First-principles data

According to r2SCAN meta-GGA, ordered Hf0.5Ti0.5Nb7 (space group Cmmm) has a formation energy of 0.03 eV per atom. According to r2SCAN meta-GGA, Ni5PdS8 (space group F-43m) has a magnetic moment of 0.04 μB per atom. According to r2SCAN+rVV10, C17H16N4S (space group P-1) has an electrons per atom (filled shells, C 2p) of 2.7, a band centre from the valence band top (filled shells, C 2p) of -5.09 eV, an electrons per atom (filled shells, H 1s) of 0.7, a band centre from the valence band top (filled shells, H 1s) of -5.91 eV, an electrons per atom (filled shells, N 2p) of 3.4 and a band centre from the valence band top (filled shells, N 2p) of -4.92 eV. According to r2SCAN meta-GGA, Zr6CuGa2 (space group P-62m) has a resistivity times mean free path along worst axis of 27.7 ×10⁻¹⁶ Ω m².